Crystal & System & Theory & Remark & Result \\
\hline
slab model of the tetragonal ZrO₂ (100) surface (P42/nmc, free-standing, 8 cation layers) & indexed with a = 3.6 Å, b = 3.6 Å, c = 5.2 Å, no adsorbates & r²SCAN+rVV10 & not checked against measurements; the film left that phase as it relaxed, and what it became depends on the search & spacing between cation layers 1 and 2 (counted from the surface, mean of both faces) 1.169 Å; spacing between cation layers 2 and 3 (counted from the surface, mean of both faces) 2.474 Å; spacing between cation layers 3 and 4 (counted from the surface, mean of both faces) 1.331 Å; spacing between cation layers 4 and 5 (counted from the surface, mean of both faces) 2.352 Å \\
unsupported 10-cation-layer (101) slab cleaved from ferroelectric o-HfO₂ (Pca21) & polar c axis, bare surfaces & r²SCAN+rVV10 & not checked against measurements; it may have no barrier to the lower form; only metastable & spacing between cation layers 1 and 2 (counted from the polarization's positive face) 1.813 Å; spacing between cation layers 2 and 3 (counted from the polarization's positive face) 1.736 Å; spacing between cation layers 3 and 4 (counted from the polarization's positive face) 1.751 Å; spacing between cation layers 4 and 5 (counted from the polarization's positive face) 1.885 Å; spacing between cation layers 5 and 6 (counted from the polarization's positive face) 1.823 Å; spacing between cation layers 6 and 7 (counted from the polarization's positive face) 1.820 Å \\
a free-standing (010) film of 6 cation layers cut from polar orthorhombic (Pca21) Hf0.5Zr0.5O2 & polar axis c, Hf and Zr in alternate planes, with 3 H2O taken up on each face per 27 Å² cell & r²SCAN+rVV10 & not checked against measurements & spacing between cation layers 1 and 2 (counted from the surface, mean of both faces) 2.323 Å; spacing between cation layers 2 and 3 (counted from the surface, mean of both faces) 2.698 Å; spacing between cation layers 3 and 4 (counted from the surface, mean of both faces) 2.341 Å \\